First-principles data

Crystal; Symmetry; Case; Functional; Remark; Specific surface energy [J m⁻²]
CuAuPd4; P4/mmm; (101) facet, 10.7 Å thick film; r2SCAN+SOC; doubtful: it includes the strain energy of another functional's geometry; 1.6
BiNiLa; F-43m; (110) facet, 11.7 Å thick film; BLYP; -; 0.6
Pt2YSi; Pnma; (100) facet, 3.6 Å thick film; BLYP; doubtful: it includes the strain energy of another functional's geometry; 1.2
BaAs2P; C2/m; (001) surface, 4.5 Å film; PBEsol; -; 0.4
AgCaF4; I4_1/a; (110) facet, 8.1 Å thick film; OFR2; doubtful: it includes the strain energy of another functional's geometry; 0.4
CdSeO4; Pmn2_1; (100) facet, 6.6 Å thick film; r²SCAN; -; 0.4
MoTaN2; P-6m2; (11-20) facet, 4.3 Å thick film; PBEsol; -; 2.9
ZnPt5Ti4; P4/mmm; (101) facet, 11.1 Å thick film; PBEsol; -; 2.4
NbW; Fd-3m; (111) surface, 14.8 Å film; r²SCAN; -; 3.1
TaRh3; P63/mmc; (0001) surface, 6.6 Å film; r2SCAN+SOC; -; 2.5
GaWSrO5; C2/c; (110) facet, 10.3 Å thick film; PET-MAD-S 1.6 (machine-learned potential); -; 0.9
Al2AsBi; I-42d; (110) facet, 6.4 Å thick film; r²SCAN; -; 0.7
AuPt; Cmmm; (100) facet, 5.6 Å thick film; PBEsol; -; 2.1
Cu2AgLa8; C2/m; (110) facet, 14.9 Å thick film; PBEsol; -; 1.0
Zn2HgTe3; P3m1; (11-20) facet, 4.4 Å thick film; PET-OMat-S (machine-learned potential); -; 0.1
Al4GaP2As3; R3m; (11-20) facet, 7.9 Å thick film; r²SCAN; -; 0.9
Ga2V6C; I4/mmm; (101) facet, 4.4 Å thick film; LDA; doubtful: it includes the strain energy of another functional's geometry; 2.6
Al2Sr3Ge4; C2/m; (110) facet, 3.9 Å thick film; r2SCAN+D3(BJ); -; 0.9
HoRbS2; R-3m; (11-20) facet, 4.0 Å thick film; PBEsol; not the ground state; 0.5
Cu3Si2; R-3m; (0001) facet, 9.8 Å thick film; MACE-MPA-0 (machine-learned potential); -; 1.3
TaSiP; P4/nmm; (100) facet, 10.2 Å thick film; mBEEF; doubtful: it includes the strain energy of another functional's geometry; 2.0
Pb4GeTe5; I4; (110) facet, 21.3 Å thick film; PBEsol; -; 0.3
Al2ZnPtCa; I4mm; (100) facet, 12.4 Å thick film; HSE06; doubtful: it includes the strain energy of another functional's geometry; 1.2
Cs2SiH6; P-3m1; (11-20) surface, 8.6 Å film; PBEsol+D3; doubtful: it includes the strain energy of another functional's geometry; 0.4